First-principles data

CrTiHfN$_{3}$ (Imm2, orthorhombic), neutral Cr monovacancy, 30-site supercell, all Δμ = 0 relative to the elemental phases; DFT-PBE; formation enthalpy -0.04 eV
Hf$_{3}$TaSe$_{7}$Te (P3m1, trigonal), neutral Se monovacancy (site 2 of 7), 36-site supercell, all Δμ = 0 relative to the elemental phases; DFT (r2SCAN) (remark: doubtful: it includes the strain energy of another functional's geometry); formation enthalpy 2.55 eV
HfSnO$_{4}$ (Cm, monoclinic), neutral Sn monovacancy (site 2 of 2), 36-site supercell, all Δμ = 0 relative to the elemental phases; DFT-PBEsol (remark: doubtful); formation enthalpy 12.19 eV
HfZr2TaS8, neutral Zr vacancy (site 1 of 2) in a sheet, 24-atom cell, from the pure elements; DFT (r2SCAN); formation enthalpy 7.19 eV
TiIrO$_{4}$ (Cmmm, orthorhombic), neutral Ir monovacancy, 24-site supercell, all Δμ = 0 relative to the elemental phases; DFT-PBEsol; formation enthalpy 3.32 eV
Al$_{3}$BAs$_{4}$ (R3m, rhombohedral), neutral Al monovacancy (site 3 of 3), 32-site supercell, all Δμ = 0 relative to the elemental phases; RPBE (remark: doubtful: it includes the strain energy of another functional's geometry); formation enthalpy 2.62 eV
B1 yttrium antimonide, neutral Y monovacancy, 32-atom simulation cell, Y-rich chemical potentials; PET-MAD-S 1.6 (machine-learned potential); formation enthalpy 4.42 eV
C15 Laves phase BaPd$_{2}$, neutral Ba monovacancy, 24-atom simulation cell, Pd-rich chemical potentials; DFT-PBE (remark: doubtful: it includes the strain energy of another functional's geometry); formation enthalpy -0.37 eV
TaSbO$_{5}$ (C2/m, monoclinic), neutral Ta on the Sb site, 28-site supercell, all Δμ = 0 relative to the elemental phases; SevenNet-0 (machine-learned potential); formation enthalpy -5.68 eV
trigonal GST-147, neutral Sb monovacancy (site 2 of 2), 36-site supercell, all Δμ = 0 relative to the elemental phases; rVV10; formation enthalpy 1.65 eV
collapsed tetragonal Ca122 (I4/mmm, tetragonal), neutral Fe monovacancy, 25-site supercell, all Δμ = 0 relative to the elemental phases; MACE-MPA-0 (machine-learned potential); formation enthalpy 0.19 eV
fluorite-type Al$_{2}$Cu, neutral Cu monovacancy, 24-atom simulation cell, Al-rich chemical potentials; PET-OMat-S (machine-learned potential); formation enthalpy 1.03 eV
Li$_{16}$Nb$_{2}$N$_{8}$O (R$\bar{3}$, rhombohedral), neutral F interstitial defect, 27-site supercell, all Δμ = 0 relative to the elemental phases; DFT-PBE; formation enthalpy -2.19 eV
ZnCd$_{2}$Hg$_{3}$S$_{3}$Te$_{3}$ (Cm, monoclinic), neutral Te on the Hg site (site 1 of 2), 36-site supercell, all Δμ = 0 relative to the elemental phases; r2SCAN+D4 (remark: doubtful: it includes the strain energy of another functional's geometry); formation enthalpy 1.78 eV
Zr$_{5}$CuSn$_{3}$ (P6$_{3}$/mcm, hexagonal), neutral Cu self-interstitial, 36-site supercell, all Δμ = 0 relative to the elemental phases; DFT-PBE; formation enthalpy 2.05 eV
GeAsSe, neutral Ge on the As site in a sheet, 24-site supercell, all Δμ = 0 relative to the elemental phases; DFT-PBEsol (remark: doubtful: it includes the strain energy of another functional's geometry); formation enthalpy 0.94 eV